Computed values

crystal & space group & system & method & remark & elastic strain energy [meV atom⁻¹] & ⟨σ∥⟩ (tension positive) [GPa] \\
\hline
orthorhombic strontium stannate & Imma, #74 & under biaxial strain of +2% in the (100) plane & SevenNet-l3i5 (machine-learned potential) & - & 9.769 & 5.506 \\
Ag3Cu4 & I4/mmm & -2% biaxial strain in the (001) plane & EAM (force field) & doubtful: it relaxed to a cell whose proportions differ from the given one's by over 8% & 3.012 & -2.067 \\